Simulation summary

formula, symmetry, system, functional, remark, axial hyperfine parameter b of ⁹¹Zr (defined by A∥ = a + 2b) [MHz]
monoclinic ZrO2, P21/c, "C on O's site next to Mg on Zr's site, charge 0, spin 1, on the O site with 3 Zr at a mean 2.09 Å, about C1 symmetry, nucleus: Zr with 6 O at 2.11 to 2.20 Å and 1 C at 2.36 Å, 2.36 Å from the atom with the most spin", PBEsol on HSE06 geometries, the isotropic part lacks core polarization, -5.45